Calculations on Si: silicon with 3 B added and 4 Si removed, in charge state −1, structure e8cfba with PBEsol yield an E − E_start of 0.12 eV.